Calculated properties

According to PBEsol, Cu6ScY [No. 123] has a volume per atom of 14.6 Å³/atom.
At the GAM level, Ga5IrLa [No. 123] shows a volume per atom of 19.8 Å³/atom.
At the r2SCAN+SOC level, Ti2VAg [P42/mmc] shows a volume per atom of 15.8 Å³/atom.
According to PBEsol, CdLiNaSiS2Se2 [No. 1] has a volume per atom of 23.5 Å³/atom.
At the r2SCAN level, ordered CuIn0.5Ga0.5SeTe [No. 5] shows a volume per atom of 25.9 Å³/atom.
At the r2SCAN level, ordered ZrZnAl1.5In0.5 [No. 69] shows a volume per atom of 17.6 Å³/atom.
At the r2SCAN level, ZnCuNiMg [No. 216] (at 10 gigapascals) shows a volume per atom of 12.0 Å³/atom.
At the optB88-vdW level, PtSr2H4 [No. 139] (ε_biax = -1% in the (001) plane) shows a volume per atom of 14.6 Å³/atom.
According to PBEsol, Na2CaHfTe4 [P2/m] (at 2 GPa) has a volume per atom of 28.0 Å³/atom.
According to r2SCAN, SnNa2O3 [No. 15] has a volume per atom of 14.6 Å³/atom.
According to r2SCAN, PbZrBa2O6 [No. 225] (-0.5% [111] uniaxial strain) has a volume per atom of 15.2 Å³/atom.
According to r2SCAN, HgCu2GeTe2SSe [No. 8] has a volume per atom of 25.0 Å³/atom.